Simulation summary

Ta5Ti3 (P4/mmm)
functional: r2SCAN-L
calculated E_g: 0.00 eV

InB2N3 (P63/m)
functional: DFT-HSE06
calculated minimum vertical band gap: 3.156 eV
orientationally averaged effective hole mass (harmonic average): 1.554 mₑ

monoclinic Ca2NiN2 (C2/m)
functional: DFT-r2SCAN
near-Fermi-level density of states (DOS, window half-width ≈ 0.2 eV): 0.247 states/eV per atom

cubic MoMn2Ga (Fm-3m)
functional: AM05
atomic volume: 12.3 Å³/atom